Computed values

## uncovered (111) face of CoSi<sub>2</sub> with a terminal silicon–cobalt–silicon trilayer, surface Si atom (bonded to 4 Co and 2 Si, and to Zr of the adsorbate; 1.5 Å below the adsorbate-free surface's top heavy atom) beside reacted ZrCl4 (split into Cl3Zr (on Co and Si) and Cl (on Co and Si)), coverage 0.91 per nm²
r2SCAN+rVV10 results
remark: other products may be lower
min. Si-Co bond distance: 2.24 Å
maximum Si–Co bond length: 2.30 Å
bond distance R(Si–Si): 2.56 Å
distance from surface Si to the bonded Zr atom of the adsorbate: 3.07 Å